vacancy (CN = 4 site) neighboring Sn (HfO2 host, Δμ(O) = −3 eV) by r2SCAN (Freysoldt) → depth of the first electron 2.25 eV, relaxation energy of the first electron 1.58 eV, correlation energy U -0.518 eV